BEEF-vdW gives RuRhCo2Al4 (space group I4/mmm) an incompressibility of 185 GPa.
LDA gives Sr2GaP2O8F2 (space group P21/c) a calculated energy gap of 0.0 eV.
SevenNet-l3i5 (machine-learned potential) gives Ag1 Cr1 I6 Rb2 (space group #164) (remark: without LO-TO splitting) an ω<sub>max</sub>(Γ) of 204 cm^-1.
HSE06 gives Cs1 Na2 P1 Se4 (space group #121) a calculated minimum direct band gap of 2.913 eV and a hole effective mass (harmonic mean over directions) of 2.013 m₀.
PBEsol predicts that Ca1 Mg1 O6 Zr2 (space group #31) has an electron band mass of 1.15 m₀.
TASK gives S1 Sc2 Se2 (space group #160) an electron band mass of 0.75 m₀.
r2SCAN gives B2 In1 N4 Sc1 (space group #121) an elastic stiffness c33 of 473.4 GPa, an elastic stiffness c44 of 24.06 GPa, a Hill-averaged Poisson ratio of 0.373, a longitudinal acoustic velocity (polycrystalline average) of 7.717 km/s, a polycrystalline shear wave velocity of 3.473 km/s and a Debye temperature derived from elastic moduli of 545.7 K.
MS-B86bl predicts that Ag5PdAl9 (space group R3) (+3.6% biaxial strain in the (10-10) plane) has a D(E) averaged from about 0.4 eV below to about 0.4 eV above E<sub>F</sub> of 0.296 states/eV per atom.
PBEsol gives Co3 Fe2 Ni1 Pt2 (space group #119) a D(E) averaged from about 0.2 eV below to about 0.2 eV above E<sub>F</sub> of 0.978 states/eV per atom, a spin polarisation of the electronic states near the Fermi level of -50.30 % and a highest spin moment of any atom of 2.830 μB.
r2SCAN gives Ga1 La1 Se1 Te1 (space group #6) a volume of 28 Å³ per atom.
HSE06 gives Mn3IrRhSe8 (space group Cm) (at 2 GPa) (remark: not the ground state) a magnetic moment per atom of 0.8 μB/atom.
r2SCAN predicts that C3 Ga2 Mo5 (space group #166) has a volume of 13 Å³ per atom.
PBEsol predicts that copper zinc tin sulfide (space group #40) has an optical reflectivity at a wavelength of 589 nm of 24.99 %, an index of refraction at 589 nm of 2.769, an extinction coefficient at 589 nm of 0.749, an index of refraction at 193 nm of 2.146 and an extinction coefficient at 193 nm of 2.111. Measurements on Cu2ZnSnS4 (I-4) find a refractive index of 2.694 (at 1549.8 nm, 300 K, spectroscopic ellipsometry).
r2SCAN gives Au1 Ga2 Ta1 (space group #123) a D(E) averaged from about 0.2 eV below to about 0.2 eV above E<sub>F</sub> of 0.295 states/eV per atom, an average band velocity magnitude at E<sub>F</sub> of 5.988 10⁵ m/s, a polycrystalline shear modulus in the Voigt-Reuss-Hill approximation of 46.38 GPa, an isotropic Young's modulus in the Voigt–Reuss–Hill (VRH) scheme of 126.8 GPa, an elastic stiffness c11 of 207.8 GPa and an elastic stiffness c12 of 160.2 GPa.
r2SCAN predicts that In1 Mg1 Ni1 Pd1 (space group #216) has an incompressibility of 122 GPa.
HSE06 predicts that Mg1 Zn1 Zr1 (space group #129) has a D(E) averaged from about 0.2 eV below to about 0.2 eV above E<sub>F</sub> of 0.485 states/eV per atom.
r2SCAN predicts that Mg4SSeTe2 (space group P-4m2) (remark: doubtful: it includes the strain energy of another functional's geometry) has a ΔE<sub>f</sub> of -1.3 eV per atom.
rigid-ion Morse (force field) gives Mg7 Mn1 O8 (space group #123) a polycrystalline shear modulus in the Voigt-Reuss-Hill approximation of 97.18 GPa, an isotropic Young's modulus in the Voigt–Reuss–Hill (VRH) scheme of 243.0 GPa, an elastic stiffness c11 of 284.8 GPa, an elastic stiffness c12 of 100.2 GPa, an elastic stiffness c13 of 100.6 GPa and an elastic stiffness c33 of 286.9 GPa.
r2SCAN gives Fe8 Pd1 Pt3 (space group #10) a frequency of the lowest Γ-point optical mode (negative values denote imaginary frequencies) of 19.09 cm^-1.
HSE12s gives Zr4WC4 (space group I4/m) an incompressibility of 223 GPa.
r2SCAN gives Bi2 Mn1 O9 Sr3 (space group #164) a calculated energy gap of 0.0 eV.
r2SCAN gives Hf6ScGaN (space group P3m1) an incompressibility of 116 GPa.
LDA predicts that Cu3 Fe2 Ge1 (space group #194) has a magnetic moment per atom of 0.8 μB/atom.
r2SCAN predicts that ScPd2Ni (space group P4/mmm) (spins alternating (110) planes) has a D(E) averaged from about 0.4 eV below to about 0.4 eV above E<sub>F</sub> of 0.850 states/eV per atom and a highest spin moment of any atom of 0.001 μB.
OFR2 predicts that BaSbAsO6 (space group P-31m) has a volume of 15 Å³ per atom.
HSE06 predicts that Mg7 Pt1 (space group #225) has a calculated energy gap of 0.0 eV.
MACE-MPA-0 (machine-learned potential) gives Ag2 Cu1 Sb1 Te4 (space group #121) a volume of 32 Å³ per atom.
PBEsol predicts that RuCo2Ni2Al5 (space group R3m) has a D(E) averaged from about 0.2 eV below to about 0.2 eV above E<sub>F</sub> of 0.468 states/eV per atom, a spin polarisation of the electronic states near the Fermi level of 2.86 % and a highest spin moment of any atom of 0.641 μB.
TPSS gives Cl1 Cu1 La1 Nb2 O7 (space group #123) a magnetic moment per atom of 0.0 μB/atom.
HSE06 predicts that TbNiBi (space group F-43m) has a highest spin moment of any atom of 6.043 μB.
PET-OMat-S (machine-learned potential) predicts that ordered Mg<sub>0.8</sub>Zn<sub>0.2</sub>Te (space group #166) has a ΔE<sub>f</sub> of -0.7 eV per atom.
PET-OMat-S (machine-learned potential) predicts that Ag2 Ga1 In2 Sn3 (space group #21) (under biaxial strain of -1% in the (100) plane) (remark: doubtful: it relaxed to a cell whose proportions differ from the given one's by over 8%) has a strain-induced change in total energy of 0.560 meV atom⁻¹ and a mean in-plane normal stress in the tension-positive convention of -0.389 GPa.